Simulation summary

| Crystal | Symmetry | Theory | Result |
|---|---|---|---|
| cubic YOH | F-43m | RPA@r2SCAN | formation energy -2.52 eV per atom |
| PdIn | No. 62 | PBEsol | density of states within about 0.2 eV of the Fermi level 0.403 states/eV per atom |
| AgCu2In | Ama2 | LDA | density of states within about 0.2 eV of the Fermi level 0.321 states/eV per atom |
| Sr2ScAgF8 | I4/mmm | r2SCAN+D3(BJ)-ATM | formation energy -3.72 eV per atom |